{"formula": "2H-CdI2", "sg": "P-3m1", "case": "sheet, 2 layers", "xc": "r²SCAN+rVV10", "ionization energy [eV]": 6.61}
{"formula": "CaRhZn", "sg": "Pnma", "xc": "DFT-PBEsol", "energy of formation [eV/atom]": -0.40}
{"formula": "Nb2Cu3Al (10-10) surface", "sg": "P63/mmc", "case": "4.3 Å film", "xc": "DFT (r2SCAN)", "remark": "doubtful", "density of states within about 0.2 eV of the Fermi level [states/eV per atom]": 0.645}
{"formula": "HfAgZn14", "sg": "Amm2", "case": "V(Zn) (q = 0) defect (next to 12 Zn), 32-atom cell", "xc": "DFT-PBEsol", "density of states within about 0.4 eV of the Fermi level [states/eV per atom]": 0.323}
{"formula": "MgNiSi (0 1 0) surface", "sg": "Pnma", "case": "7.9 Å film", "xc": "DFT (r2SCAN)", "mean distance to the nearest neighbour [Å]": 2.394, "distance between the film's outermost nuclei [Å]": 6.221, "shortest distance between two atoms [Å]": 2.213}
{"formula": "V4CoOs3", "sg": "Im-3m", "xc": "DFT-PBEsol", "net moment [μB/atom]": 0.35}
{"formula": "LaNi4Cu", "sg": "P-6m2", "case": "Ag(Cu) defect, 1 in 6", "xc": "DFT-PBEsol", "density of states within about 0.4 eV of the Fermi level [states/eV per atom]": 1.005, "spin polarisation near the Fermi level [%]": -14.66, "largest spin moment on one atom [μB]": 0.170}
{"formula": "ZnSnO3", "sg": "Pnc2", "case": "V(O) (q = 0) defect (site 2 of 4), 40-atom cell, from the pure elements", "xc": "hybrid DFT (HSE06)", "remark": "doubtful: it includes the strain energy of another functional's geometry", "defect formation energy [eV]": 3.52}
{"formula": "MoGeO2", "sg": "R-3m", "xc": "r²SCAN+rVV10", "energy of formation [eV/atom]": -1.34}
{"formula": "Sc8Si3Te4Se", "sg": "R-3m", "xc": "DFT (r2SCAN)", "density of states within about 0.4 eV of the Fermi level [states/eV per atom]": 0.330}
{"formula": "Au4Ag", "sg": "I4/mmm", "case": "Ag(Au) (q = 0) defect (next to 4 Ag and 8 Au), 25-atom cell", "xc": "DFT (r2SCAN)", "density of states within about 0.4 eV of the Fermi level [states/eV per atom]": 0.247}
{"formula": "LaIrRhAs2", "sg": "P4/nmm", "case": "(100) surface, 6.5 Å film", "xc": "rev-vdW-DF2", "remark": "doubtful: it includes the strain energy of another functional's geometry", "surface energy [J/m2]": 1.30}
{"formula": "Ni2Ga2Al", "case": "slab cut parallel to the (11-20) plane, about 8 Å thick (on the ordered crystal's own axes), with In for the outermost Al", "xc": "DFT (r2SCAN)", "density of states within about 0.2 eV of the Fermi level [states/eV per atom]": 0.406}
{"formula": "Zr6C2O", "sg": "Pnnm", "case": "(010) surface, 11.3 Å film", "xc": "hybrid DFT (HSE06)", "work function [eV]": 2.81}
{"formula": "Ca2MnI6", "sg": "P-31m", "xc": "rVV10", "remark": "doubtful", "hole mass (harmonic mean over directions) [m_e]": 0.945}
{"formula": "LaZr2Sn", "sg": "Cmcm", "xc": "DFT (r2SCAN)", "density of states within about 0.2 eV of the Fermi level [states/eV per atom]": 1.027}
{"formula": "Pb2Sn2S3Se", "sg": "P4mm", "case": "Se(S) (q = 0) defect (site 1 of 3), 32-atom cell, from the pure elements", "xc": "DFT-PBEsol", "defect formation energy [eV]": 0.00}
{"formula": "NiAu2In", "sg": "P4/mmm", "case": "Cu(Au) defect, 1 in 16", "xc": "DFT-PBEsol", "substitution energy [eV]": 0.07}
{"formula": "SrRhPF", "sg": "P4/nmm", "case": "In substituting for Rh, 1 in 8", "xc": "DFT-PBEsol", "substitution energy [eV]": 2.62}
{"formula": "Ti2Ni3CuAl2", "sg": "P3m1", "case": "Pd substituting for Ni (next to 3 Al, 1 Cu, 3 Ni and 4 Ti), 1 in 12", "xc": "DFT (r2SCAN)", "lattice constant a [Å]": 4.036, "lattice constant c [Å]": 7.621, "mean distance from the doped site to its 11 nearest neighbours [Å]": 2.615, "change in volume per atom [%]": 1.385}
{"formula": "In2Ga2P3As", "sg": "R3m", "case": "H(i) (q = 0) defect, 48-atom cell", "xc": "DFT (r2SCAN)", "remark": "doubtful", "net spin moment of the cell [μB]": 0.495, "largest spin moment on one atom [μB]": 0.030}
{"formula": "Ag2HgSI2 (1 0 0) surface", "sg": "Cmc21", "case": "13.6 Å film", "xc": "DFT (r2SCAN)", "calculated band gap [eV]": 1.91}
{"formula": "Hg3SeTe2 (1 0 0) surface", "sg": "I-4m2", "case": "6.8 Å film", "xc": "HSE03", "calculated band gap [eV]": 1.10}
{"formula": "NaDySe2", "sg": "R-3m", "xc": "DFT (r2SCAN)", "net moment [μB/atom]": 1.25}